Simulation summary

DFT-r2SCAN gives Cr6RuSi (Pm-3) an optical dielectric constant (real part, 633 nm) of 3.6 and an Im(ε) at 633 nm of 35.